| formula | space group | system | method | remark | result |
|---|---|---|---|---|---|
| Sr<sub>2</sub>In<sub>2</sub>O<sub>5</sub> | #12 | Sr-on-In antisite | r²SCAN with HSE06 band edges | further charges may be stable | transition level above valence band (0/-1) 1.29 eV; transition level below conduction band (0/-1) 1.75 eV |
| Sn<sub>7</sub>GeO<sub>16</sub> | #71 | N substituting for O, site 8l at 0 0.19 0.38 | r²SCAN with HSE06 band edges | further charges may be stable | transition level above valence band (0/-1) 2.54 eV; transition level below conduction band (0/-1) 0.29 eV |
| Mg2Al2S5 | P-3m1 | Al vacancy | r²SCAN+rVV10 with HSE06 band edges | further charges may be stable | transition level above valence band (+1/0) 0.80 eV; transition level below conduction band (+1/0) 2.14 eV; transition level above valence band (0/-1) 0.85 eV; transition level below conduction band (0/-1) 2.08 eV; transition level above valence band (-1/-3) 1.45 eV; transition level below conduction band (-1/-3) 1.49 eV |
| Rb<sub>2</sub>Mg<sub>5</sub>As<sub>4</sub> | #63 | Ge substituting for As, site 8f at 0 0.27 0.1 | HSE06 hybrid DFT | - | transition level above valence band (+1/0) 0.28 eV; transition level below conduction band (+1/0) 1.82 eV; transition level above valence band (0/-1) 0.80 eV; transition level below conduction band (0/-1) 1.30 eV |
| IGZO (ZnInGaO<sub>4</sub>) | #160 | Zn-site vacancy | HSE06 hybrid DFT | further charges may be stable | transition level above valence band (+3/+2) 0.36 eV; transition level below conduction band (+3/+2) 2.66 eV; transition level above valence band (+2/-1) 1.36 eV; transition level below conduction band (+2/-1) 1.67 eV; transition level above valence band (-1/-2) 1.51 eV; transition level below conduction band (-1/-2) 1.52 eV |
| c-elemental silicon | - | substitutional Bi atom next to a substitutional Au atom | r2SCAN meta-GGA | at or just beyond a band edge in HSE06 | transition level above valence band (+2/+1) -0.15 eV; transition level above valence band (-1/-2) 0.93 eV |
| BaTe4O9 | C2/c | interstitial H | r²SCAN with HSE06 band edges | - | transition level above valence band (+1/-1) 2.60 eV; transition level below conduction band (+1/-1) 1.70 eV |
| In<sub>3</sub>AlSb<sub>4</sub> | #215 | Mg substituting for Al | HSE06 hybrid DFT | - | transition level above valence band (0/-1) 0.02 eV; transition level below conduction band (0/-1) 0.81 eV |
| SrSnS<sub>3</sub> | #62 | Al substituting for Sn | r²SCAN with HSE06 band edges | - | transition level above valence band (0/-1) 0.45 eV; transition level below conduction band (0/-1) 1.16 eV |
| baddeleyite-type hafnium(IV) oxide | - | O-site vacancy next to S substituting for O | PBE0 | a level of S_O–v_O may be missing | transition level above valence band (+4/+2) 1.97 eV; transition level above valence band (+2/+1) 4.67 eV; transition level above valence band (+1/0) 4.81 eV; transition level above valence band (0/-2) 5.76 eV |
| double perovskite tricalcium tungstate | - | O self-interstitial | r²SCAN with HSE06 band edges | further charges may be stable | transition level above valence band (+2/+1) 0.86 eV; transition level below conduction band (+2/+1) 3.82 eV; transition level above valence band (+1/0) 1.29 eV; transition level below conduction band (+1/0) 3.39 eV; transition level above valence band (0/-2) 2.93 eV; transition level below conduction band (0/-2) 1.75 eV |
| ZnBeGe<sub>2</sub>N<sub>4</sub> | #82 | Al substituting for Ge, site 2d at 0 0.5 0.75 | r²SCAN with HSE06 band edges | further charges may be stable | transition level above valence band (0/-1) 0.43 eV; transition level below conduction band (0/-1) 3.39 eV |